tetragonal SiTe4Zn2 (I-42m) | strained cells' levels (r2SCAN, without spin-orbit coupling) | electron deformation potential: 0.9 eV
Sc3InS6 (R3) | strained cells' levels (r2SCAN, without spin-orbit coupling) | electron deformation potential: 0.7 eV
monoclinic As2Te3 | strained cells' levels (r2SCAN, without spin-orbit coupling) | electron deformation potential: 3.2 eV
orthorhombic Pd3Se8Ta2 (Pbam) | strained cells' levels (r2SCAN, without spin-orbit coupling) | electron deformation potential: 0.8 eV
tetragonal Lu2O6Te (P4_2/mnm) | strained cells' levels (r2SCAN, without spin-orbit coupling) | electron deformation potential: 6.9 eV
orthorhombic Hf2N4Zr (Cmcm) | strained cells' levels (r2SCAN, without spin-orbit coupling) | electron deformation potential: 5.3 eV
Hg2Zn2Te3Se (C2) | strained cells' levels (r2SCAN, without spin-orbit coupling) | electron deformation potential: 6.0 eV
sulvanite Cu3NbTe4 (P-43m) | strained cells' levels (r2SCAN, without spin-orbit coupling) | electron deformation potential: 2.0 eV
orthorhombic AsRb (P2_12_12_1) | strained cells' levels (r2SCAN, without spin-orbit coupling) | electron deformation potential: 1.5 eV
MgCd2S3 (Imm2) | strained cells' levels (r2SCAN, without spin-orbit coupling) | electron deformation potential: 3.4 eV
wurtz-stannite Ag2CdS4Si | strained cells' levels (r2SCAN, without spin-orbit coupling) | electron deformation potential: 5.1 eV
orthorhombic Cu2GeS2Se2Zn (Pmn2_1) | strained cells' levels (r2SCAN, without spin-orbit coupling) | electron deformation potential: 6.1 eV
monoclinic AgCdGaTe3 (Cc), temperature: 300, bands: hse06, carriers: electrons, doping: 19 | strained cells' levels (r2SCAN, without spin-orbit coupling) | electron deformation potential: 5.9 eV
orthorhombic ordered Mg0.8Cd0.2Se (Cmc2_1), temperature: 900, bands: hse06, carriers: electrons, doping: 19 | strained cells' levels (r2SCAN, without spin-orbit coupling) | electron deformation potential: 3.1 eV
rhombohedral Bi3InS6 (R3m) | strained cells' levels (r2SCAN, without spin-orbit coupling) | electron deformation potential: 4.8 eV
orthorhombic MgSe3Zn2 (Cmc2_1), temperature: 900, bands: hse06, carriers: electrons, doping: 19 | strained cells' levels (r2SCAN, without spin-orbit coupling) | electron deformation potential: 5.5 eV
half-Heusler BiNiSc | strained cells' levels (r2SCAN, without spin-orbit coupling) | electron deformation potential: 0.7 eV
tetragonal AlBCu2S4 (I-4) | strained cells' levels (r2SCAN, without spin-orbit coupling) | electron deformation potential: 2.6 eV
Rb2MgTe2 (Ibam) | strained cells' levels (r2SCAN, without spin-orbit coupling) | electron deformation potential: 2.2 eV
orthorhombic InNaSn2 (P2_12_12_1), temperature: 300, bands: hse06, carriers: electrons, doping: 19 | strained cells' levels (r2SCAN, without spin-orbit coupling) | electron deformation potential: 1.9 eV
orthorhombic BGaMgO4 (Pnma) | strained cells' levels (r2SCAN, without spin-orbit coupling) | electron deformation potential: 6.8 eV
rhombohedral Bi2SeTe2 (R-3m) | strained cells' levels (r2SCAN, without spin-orbit coupling) | electron deformation potential: 5.0 eV
triclinic AsBi3Mo2O12 (P1) | strained cells' levels (r2SCAN, without spin-orbit coupling) | electron deformation potential: 3.0 eV
MgCd2Se3 (Cmc21), temperature: 600, bands: hse06, carriers: electrons, doping: 19 | strained cells' levels (r2SCAN, without spin-orbit coupling) | electron deformation potential: 3.7 eV